At the r2SCAN+rVV10 level, Ba4ZrSe6 [R-3c] shows an electron eff. mass (ab plane) of 12 mₑ and an electron m* (∥ c) of 0.58 mₑ.